First-principles data

At the r2SCAN level, Pb$_7$SnTe$_8$ in Fm$\bar{3}$m, No. 225 shows a band edge's slope at 300 K (conduction edge at a fixed lattice) of -0.06 meV/K, a band edge's zero point shift (conduction edge at a fixed lattice) of -14 meV and a band edge's shift at 300 K (conduction edge at a fixed lattice) of -29 meV. According to r2SCAN, chalcopyrite CuAlSe2 in I-42d has a band edge's slope at 300 K (conduction edge at a fixed lattice) of -0.18 meV/K, a band edge's zero point shift (conduction edge at a fixed lattice) of -31 meV and a band edge's shift at 300 K (conduction edge at a fixed lattice) of -69 meV.